Computed values

tetragonal TiMo2Cu (P4mm, #99) | PBEsol+SOC | DOS near EF (about ±0.2 eV) 0.925 states/eV per atom | avg. Fermi velocity vF 2.456 10⁵ m/s
cubic Ni3Si (Fm-3m, #225), on the lattice of Fe3Si | r²SCAN | DOS near EF (about ±0.2 eV) 0.692 states/eV per atom | avg. Fermi velocity vF 4.462 10⁵ m/s | single-crystal elastic constant C11 160.8 GPa | single-crystal elastic constant C12 181.3 GPa | single-crystal elastic constant C44 94.72 GPa | maximum spin magnetic moment on a single atom 0.000 Bohr magnetons
hexagonal ZrO, +1.5% biaxial strain in the (0001) plane | BLYP | DOS near EF (about ±0.2 eV) 0.083 states/eV per atom | E_strain 5.617 meV/atom | average of the two in-plane principal stresses (tension taken as positive) 4.167 GPa
orthorhombic Ni2GeSi (Pmc21, #26) | revTPSS | DOS near EF (about ±0.2 eV) 0.293 states/eV per atom
Ti2Cu3 (I4/mmm) | PBEsol | DOS near EF (about ±0.2 eV) 0.881 states/eV per atom | spin polarization P close to the Fermi level -4.85 % | maximum spin magnetic moment on a single atom 0.286 Bohr magnetons
tetragonal YFe2Sn2 (I4/mmm, #139) | r²SCAN | DOS near EF (about ±0.2 eV) 0.401 states/eV per atom | spin polarization P close to the Fermi level -44.96 % | maximum spin magnetic moment on a single atom 2.916 Bohr magnetons
trigonal Hf2NbS3Te3 (P3m1, #156), -3% biaxial strain in the (0001) plane, other dimensions held | rev-vdW-DF2 | DOS near EF (about ±0.2 eV) 0.543 states/eV per atom | average of the two in-plane principal stresses (tension taken as positive) -4.121 GPa
rhombohedral Hf2MnRu3 (R-3m, #166) | PBEsol | DOS near EF (about ±0.2 eV) 0.978 states/eV per atom | spin polarization P close to the Fermi level 11.24 % | maximum spin magnetic moment on a single atom 2.196 Bohr magnetons
tetragonal Sr2Pd4Si3 (I-4m2, #119) | r²SCAN (remark: doubtful) | DOS near EF (about ±0.2 eV) 0.642 states/eV per atom
tetragonal ZrNi2Cd5 (I4/mmm, #139), on the lattice of ZrNi2Al5 | PBEsol | DOS near EF (about ±0.2 eV) 0.622 states/eV per atom
cubic Mo (Im-3m, #229), +2.4% uniaxial strain along [001] | HSE06 | DOS near EF (about ±0.2 eV) 0.430 states/eV per atom | avg. Fermi velocity vF 9.932 10⁵ m/s
orthorhombic Sn3Pb4Si3 (Imm2, #44) | r²SCAN | DOS near EF (about ±0.2 eV) 0.172 states/eV per atom
TiLiAu (I4mm), on the lattice of TiPdAu | LDA | DOS near EF (about ±0.2 eV) 1.006 states/eV per atom | avg. Fermi velocity vF 1.314 10⁵ m/s | maximum spin magnetic moment on a single atom 0.000 Bohr magnetons
monoclinic La3Pt3InGaSn (Pm, #6), -4.5% biaxial strain in the (100) plane | MS1 | DOS near EF (about ±0.2 eV) 0.526 states/eV per atom
tetragonal Pd4Si (P4/nmm, #129), +2.4% shear strain between [100] and [001] | r²SCAN | DOS near EF (about ±0.2 eV) 0.366 states/eV per atom | E_strain 1.417 meV/atom | shearing stress 1.230 GPa
trigonal BaFeGeO6 (P312, #149), on the lattice of BaRuGeO6 | r²SCAN (remark: doubtful) | DOS near EF (about ±0.2 eV) 0.708 states/eV per atom
rhombohedral Ni3In2Se2 (R-3m, #166), +1% uniaxial strain along [1-100] | PBEsol | DOS near EF (about ±0.2 eV) 0.537 states/eV per atom | E_strain 0.413 meV/atom | stress along the uniaxial loading direction (positive for tension) 0.826 GPa
A15 V3Al | LDA (VWN) (remark: doubtful: the cell's symmetry or starting geometry may have kept it from a lower structure) | DOS near EF (about ±0.2 eV) 1.989 states/eV per atom
rhombohedral Sc2GaAl3 (R-3m, #166) | AM05 | DOS near EF (about ±0.2 eV) 0.584 states/eV per atom
trigonal V3S2Te4 (P3m1, #156) | HSE06 | DOS near EF (about ±0.2 eV) 0.180 states/eV per atom | spin polarization P close to the Fermi level -33.81 % | maximum spin magnetic moment on a single atom 1.422 Bohr magnetons
trigonal TiMoTaC3 (P3m1, #156), -3% uniaxial strain along [0001], other dimensions held | HSEsol | DOS near EF (about ±0.2 eV) 0.256 states/eV per atom
rhombohedral LaYSbBi (R3m, #160), -2% uniaxial strain along [11-20] | HISS+SOC | DOS near EF (about ±0.2 eV) 0.107 states/eV per atom
cubic CoFe7 (Fm-3m, #225) | rVV10 | DOS near EF (about ±0.2 eV) 1.624 states/eV per atom | spin polarization P close to the Fermi level 21.28 % | maximum spin magnetic moment on a single atom 1.215 Bohr magnetons
Nb3S4Se2 (P3m1) | r2SCAN-L | DOS near EF (about ±0.2 eV) 0.947 states/eV per atom
orthorhombic Y4BiSb3 (Cmmm, #65) | OFR2 | DOS near EF (about ±0.2 eV) 0.124 states/eV per atom
cubic Cr3Co (Pm-3n, #223) | OFR2 | DOS near EF (about ±0.2 eV) 1.218 states/eV per atom | spin polarization P close to the Fermi level -12.80 % | maximum spin magnetic moment on a single atom 0.967 Bohr magnetons
orthorhombic Ba3Ni (Cmmm, #65) | r²SCAN | DOS near EF (about ±0.2 eV) 0.777 states/eV per atom | avg. Fermi velocity vF 3.051 10⁵ m/s
trigonal WCrSi3C5 (P3m1, #156) | PBEsol | DOS near EF (about ±0.2 eV) 0.365 states/eV per atom | spin polarization P close to the Fermi level 5.56 % | maximum spin magnetic moment on a single atom 1.631 Bohr magnetons
triclinic Si2Te3 (P1, #1) | r²SCAN | DOS near EF (about ±0.2 eV) 0.317 states/eV per atom
η-AuSn4 (Ccce), +3.6% shear strain between [001] and [100] | r²SCAN | DOS near EF (about ±0.2 eV) 0.410 states/eV per atom | E_strain 3.038 meV/atom | shearing stress 1.036 GPa
trigonal GePtS2Te2 (P-3m1, #164) | rev-vdW-DF2 | DOS near EF (about ±0.2 eV) 0.620 states/eV per atom
Co3N (P6322) | HSE06 | DOS near EF (about ±0.2 eV) 0.087 states/eV per atom | spin polarization P close to the Fermi level 40.67 % | maximum spin magnetic moment on a single atom 1.426 Bohr magnetons